According to LAK on r2SCAN geometries, a Zn atom (bonded to 4 O; 2.86 Å from the defect) at interstitial H (charge -1; as a hydroxyl; nearest metals Zn at 2.4 Å, Zn at 2.5 Å, Ga at 2.5 Å, Zn at 2.9 Å and Zn at 3.1 Å) in amorphous InGaZnO4 generated with a cooling rate of 270 K/ps (remark: such values missed their lab check; a learned potential made the glass; metals trap two of the electrons, and in HSE06 such forms are almost never as stable as charge +1) has a ⁶⁷Zn quadrupole coupling constant (C_Q) of -23.9 MHz.